Calculated properties

[harmonic transition-state theory on optB88-vdW//rev-vdW-DF2] H loss from adsorbed CH3CN to give CH2CN* and H* on Al/Co-terminated CoAl(110) with 14.3 atoms/nm² of predeposited Al, in-plane cell area 0.91 nm² (remark: the same calculation in rev-vdW-DF2 missed its lab check on clean surfaces' barriers): log10 of the forward rate constant in s⁻¹ (200 °C) = 4.1, log10 of the forward rate constant in s⁻¹ (300 °C) = 5.6, log10 of the forward rate constant in s⁻¹ (400 °C) = 6.6, log10 of the backward rate constant in s⁻¹ (300 °C, per site at unit coverages) = 0.6, log10 of the reaction probability per collision from the gas (300 °C) = -0.1